Computed values

[HSE06 on r2SCAN geometries] non-crystalline In-Ga oxide of metal composition In:Ga = 1:5, O atom (bonded to 1 In and 3 Ga at 1.87 to 2.65 Å), defect-free, melt-quenched sample 3 (remark: such values missed their lab check; a learned potential made the glass): quadrupole coupling C_Q of ¹⁷O = 3.01 MHz
[HSE06 on r2SCAN geometries] amorphous In-Ga-Zn oxide (In:Ga:Zn = 3:2:1), O atom (bonded to 3 In and 1 Zn at 2.01 to 2.29 Å), defect-free, quenched sample 6 (remark: such values missed their lab check; a learned potential made the glass): quadrupole coupling C_Q of ¹⁷O = 1.47 MHz
[LAK on r2SCAN geometries] non-crystalline Ga-Zn oxide of metal composition Ga:Zn = 2:1, O atom (bonded to 3 Ga; 2.88 Å from the defect) at interstitial H (charge -1; as H on metal; nearest metals Ga at 1.6 Å, Zn at 2.1 Å, Zn at 2.8 Å, Ga at 2.9 Å and Zn at 3.5 Å) (remark: such values missed their lab check; a learned potential made the glass; usually not the lowest form at this charge; includes a lasting rearrangement of the glass): quadrupole coupling C_Q of ¹⁷O = 5.74 MHz
[LAK on r2SCAN geometries] amorphous In-Ga oxide (In:Ga = 1:2), O atom (bonded to 1 In and 2 Ga; 3.28 Å from the defect) at an O vacancy holding one H (charge +1; as H on metal; the missing O was bonded to 3 Ga; nearest metals Ga at 1.9 Å, Ga at 2.3 Å, Ga at 2.7 Å, Ga at 2.9 Å and Ga at 2.9 Å) (remark: such values missed their lab check; a learned potential made the glass): quadrupole coupling C_Q of ¹⁷O = -4.91 MHz
[LAK on r2SCAN geometries] amorphous In-Ga-Zn-O (In:Ga:Zn = 1:1:2), O atom (bonded to 1 In, 1 Ga and 2 Zn; to 1 In and 3 Zn without the defect; 2.39 Å from the defect) at an O vacancy (charge 0; the missing O was bonded to 2 In and 1 Ga; nearest metals Ga at 1.5 Å, In at 1.7 Å, In at 2.2 Å, Ga at 3.3 Å and Ga at 3.5 Å) (remark: such values missed their lab check; a learned potential made the glass): quadrupole coupling C_Q of ¹⁷O = -3.65 MHz
[LAK on r2SCAN geometries] non-crystalline Ga-Zn oxide of metal composition Ga:Zn = 1:1, O atom (bonded to 1 Ga and 2 Zn; 3.14 Å from the defect) at interstitial H (charge +1; as a hydroxyl; nearest metals Zn at 2.4 Å, Zn at 2.4 Å, Zn at 2.6 Å, Ga at 2.7 Å and Zn at 2.7 Å) (remark: such values missed their lab check; a learned potential made the glass; includes a lasting rearrangement of the glass): quadrupole coupling C_Q of ¹⁷O = 3.79 MHz
[DFT (r2SCAN)] amorphous In-Ga-Zn oxide (In:Ga:Zn = 2:3:1), O atom (bonded to 3 Ga; 3.64 Å from the defect) at interstitial H (charge -1; as a hydroxyl; nearest metals Zn at 2.3 Å, Zn at 2.4 Å, In at 2.6 Å, Ga at 2.6 Å and Ga at 2.7 Å) (remark: such values missed their lab check; a learned potential made the glass; metals trap two of the electrons, and in HSE06 such forms are almost never as stable as charge +1; includes a lasting rearrangement of the glass): quadrupole coupling C_Q of ¹⁷O = 5.05 MHz, field-gradient asymmetry η = 0.29
[HSE06 on r2SCAN geometries] amorphous In-Ga-Zn oxide (In:Ga:Zn = 2:1:3), O atom (bonded to 2 In and 2 Zn; 2.17 Å from the defect) at an O vacancy holding two H (charge +2; as one H on metal and a hydroxyl; the missing O was bonded to 4 In; nearest metals In at 2.2 Å, In at 2.2 Å, In at 2.5 Å, Zn at 3.0 Å and In at 3.1 Å) (remark: such values missed their lab check; a learned potential made the glass; includes a lasting rearrangement of the glass): quadrupole coupling C_Q of ¹⁷O = -2.55 MHz
[LAK on r2SCAN geometries] amorphous In-Ga-Zn-O (In:Ga:Zn = 1:4:1), O atom (bonded to 1 In and 2 Ga; 2.96 Å from the defect) at an O vacancy holding one H (charge +1; as H on metal; the missing O was bonded to 2 Ga and 1 Zn; nearest metals Ga at 1.9 Å, Ga at 1.9 Å, Zn at 2.3 Å, Zn at 3.6 Å and Zn at 3.7 Å) (remark: such values missed their lab check; a learned potential made the glass): quadrupole coupling C_Q of ¹⁷O = 5.02 MHz
[LAK on r2SCAN geometries] non-crystalline Ga-Zn oxide of metal composition Ga:Zn = 5:1, O atom (bonded to 3 Ga; 3.41 Å from the defect) at an O vacancy (charge 0; the missing O was bonded to 2 Ga and 1 Zn; nearest metals Ga at 1.6 Å, Ga at 1.6 Å, Zn at 2.3 Å, Ga at 2.9 Å and Ga at 3.2 Å) (remark: such values missed their lab check; a learned potential made the glass): quadrupole coupling C_Q of ¹⁷O = 4.17 MHz
[LAK on r2SCAN geometries] underdense amorphous InGaZnO4 of density 5.53 g/cm³, O atom (bonded to 1 In, 2 Ga and 1 Zn; 2.65 Å from the defect) at an O vacancy (charge 0; the missing O was bonded to 2 In and 2 Ga; nearest metals Ga at 1.8 Å, In at 1.9 Å, Ga at 2.4 Å, In at 2.6 Å and Ga at 3.4 Å) (remark: such values missed their lab check; a learned potential made the glass): quadrupole coupling C_Q of ¹⁷O = 2.81 MHz
[DFT (r2SCAN)] amorphous In-Ga oxide (In:Ga = 1:1), O atom (bonded to 2 In and 1 Ga; 2.71 Å from the defect) at an O vacancy (charge +2; the missing O was bonded to 3 In and 1 Ga; nearest metals In at 2.4 Å, In at 2.5 Å, Ga at 2.7 Å, In at 2.7 Å and Ga at 3.2 Å) (remark: such values missed their lab check; a learned potential made the glass; the structure isn't a minimum in HSE06): quadrupole coupling C_Q of ¹⁷O = 4.09 MHz, field-gradient asymmetry η = 0.04
[LAK on r2SCAN geometries] non-crystalline In-Ga oxide of metal composition In:Ga = 2:1, O atom (bonded to 1 In and 2 Ga; 3.43 Å from the defect) at an O vacancy holding two H (charge +2; as one H on metal and a hydroxyl; the missing O was bonded to 2 In and 2 Ga; nearest metals Ga at 1.8 Å, Ga at 1.9 Å, In at 2.7 Å, In at 3.2 Å and Ga at 3.5 Å) (remark: such values missed their lab check; a learned potential made the glass; includes a lasting rearrangement of the glass): quadrupole coupling C_Q of ¹⁷O = 5.09 MHz
[DFT (r2SCAN)] amorphous In-Ga-Zn-O (In:Ga:Zn = 2:1:2), O atom (bonded to 1 In and 3 Zn; 3.99 Å from the defect) at interstitial H (charge +1; as a hydroxyl; nearest metals Zn at 2.5 Å, In at 2.7 Å, Zn at 2.7 Å, In at 2.8 Å and In at 3.5 Å) (remark: such values missed their lab check; a learned potential made the glass; includes a lasting rearrangement of the glass): quadrupole coupling C_Q of ¹⁷O = 2.87 MHz, field-gradient asymmetry η = 0.82
[DFT (r2SCAN)] non-crystalline In-Zn oxide of metal composition In:Zn = 1:2, O atom (bonded to 2 In and 2 Zn; 3.09 Å from the defect) at an O vacancy (charge +2; the missing O was bonded to 1 In and 3 Zn; nearest metals Zn at 1.8 Å, In at 2.5 Å, Zn at 2.5 Å, Zn at 2.6 Å and In at 3.3 Å) (remark: such values missed their lab check; a learned potential made the glass; includes a lasting rearrangement of the glass): quadrupole coupling C_Q of ¹⁷O = 1.59 MHz, field-gradient asymmetry η = 0.46
[DFT (r2SCAN)] amorphous In-Ga-Zn-O (In:Ga:Zn = 3:1:1), O atom (bonded to 4 In at 2.13 to 2.23 Å), defect-free, melt-quenched sample 5 (remark: such values missed their lab check; a learned potential made the glass; the sign means little, as η is near 1): quadrupole coupling C_Q of ¹⁷O = -1.59 MHz, field-gradient asymmetry η = 0.90
[DFT (r2SCAN)] am-Ga2O3, O atom (bonded to 3 Ga; 2.75 Å from the defect) at interstitial H (charge +1; as a hydroxyl; nearest metals Ga at 2.4 Å, Ga at 2.4 Å, Ga at 2.5 Å, Ga at 2.5 Å and Ga at 2.6 Å) (remark: such values missed their lab check; a learned potential made the glass): quadrupole coupling C_Q of ¹⁷O = 5.40 MHz, field-gradient asymmetry η = 0.51
[DFT (r2SCAN)] non-crystalline In-Ga oxide of metal composition In:Ga = 3:1, O atom (bonded to 4 In at 2.14 to 2.24 Å), defect-free, melt-quenched sample 7 (remark: such values missed their lab check; a learned potential made the glass; the sign means little, as η is near 1): quadrupole coupling C_Q of ¹⁷O = -1.87 MHz, field-gradient asymmetry η = 0.90